Compound; Space group; System; Functional; Remark; Result
(100) PtCu3 surface; I4/mmm; d_slab = 7.4 Å; WC; -; D(E) averaged from about 0.2 eV below to about 0.2 eV above EF 0.374 states/eV per atom
(110) Hf2FeCu surface; Fm-3m; d_slab = 6.7 Å; r2SCAN+rVV10; -; "D(E) averaged from about 0.2 eV below to about 0.2 eV above EF 0.654 states/eV per atom; spin polarization around the Fermi energy -11.91 %; largest single-site spin moment (m_max) 1.826 μB"
(111) L12 VPd3 surface; -; d_slab = 6.6 Å; HSE06; -; "D(E) averaged from about 0.2 eV below to about 0.2 eV above EF 0.376 states/eV per atom; spin polarization around the Fermi energy 15.03 %; largest single-site spin moment (m_max) 2.325 μB"
Ru2CuAl3; -; thin film exposing the (010) face, approx. thickness: 12 Å, orientation: {110} (parent cubic basis), substitution: Ir for outermost Ru; r2SCAN; -; D(E) averaged from about 0.2 eV below to about 0.2 eV above EF 0.337 states/eV per atom
(100) TiPd2Sn surface; I4/mmm; d_slab = 8.5 Å; PBEsol; -; D(E) averaged from about 0.2 eV below to about 0.2 eV above EF 1.056 states/eV per atom
SrMg2Ag; -; thin film exposing the (001) face, slab thickness of about 13 Å; PBEsol; doubtful; D(E) averaged from about 0.2 eV below to about 0.2 eV above EF 0.565 states/eV per atom
Rb2NbBr2I4; C2/m; -; r2SCAN+SOC; doubtful: a missing or small moment may come from starting with too little spin, or none; D(E) averaged from about 0.2 eV below to about 0.2 eV above EF 0.925 states/eV per atom
La2SbO2; I4/mmm; (101) surface, 7.7 Å film; r2SCAN+SOC; doubtful: the cells may differ in a second way, such as a distortion that only some of them made, so their differences needn't come from the stated change; D(E) averaged from about 0.2 eV below to about 0.2 eV above EF 0.248 states/eV per atom
(010) YPd6Zn5 surface; Cmmm; d_slab = 12.3 Å; r2SCAN; -; D(E) averaged from about 0.2 eV below to about 0.2 eV above EF 0.407 states/eV per atom
CaIrSn3; I4mm; -; MVS; -; D(E) averaged from about 0.2 eV below to about 0.2 eV above EF 0.345 states/eV per atom
Ag4Cu; -; thin film exposing the (001) face, approximately 11 Å in thickness, {103}-oriented in the parent tetragonal frame, zinc in place of the outermost silver; BEEF-vdW; -; D(E) averaged from about 0.2 eV below to about 0.2 eV above EF 0.352 states/eV per atom
(11-20) V2AlC surface; R3m; d_slab = 5.8 Å; r2SCAN+D3(BJ)-ATM; -; D(E) averaged from about 0.2 eV below to about 0.2 eV above EF 0.523 states/eV per atom